When RhPt2Cu4Ni (space group I4/mmm) (-1.5% (001) biaxial strain) is calculated with HISS+SOC (remark: doubtful: the cells may be in different spin or electronic states, so their differences needn't come from the stated change), the density of states within about 0.2 eV of the Fermi energy is 0.539 states/eV per atom, the total energy per atom referenced to zero strain is 0.183 meV per atom and the mean in-plane normal stress in the tension-positive convention is -1.075 GPa.